{"formula": "In₂Al₂P₃Sb", "sg": "#8", "xc": "SevenNet-l3i5 (machine-learned potential)", "lowest optical phonon at the zone centre (negative if imaginary) [cm⁻¹]": 64.91}
{"formula": "TlPbTeI", "sg": "#160", "xc": "vdW-DF-cx", "calculated band gap [eV]": 0.92}
{"formula": "PtTeCl₂", "sg": "#2", "xc": "DFT-HSE06", "calculated band gap [eV]": 1.66}
{"formula": "LaCa4Mg", "sg": "P4/mmm", "xc": "SevenNet-0 (machine-learned potential)", "energy of formation [eV per atom]": 0.00}